Calculated properties

LDA predicts that PbCdSn2Te4 (P2/m, no. 10) (-1.6% uniaxial deformation along [001]) has a strain energy of 1.146 meV atom⁻¹ and an axial stress under uniaxial loading (tensile positive) of -0.731 GPa. HSE predicts that PtNiCuAl3 (P3m1, no. 156) (+2.4% strain along the [1-100] axis, no transverse cell relaxation) (remark: doubtful) has a strain energy of 6.297 meV atom⁻¹.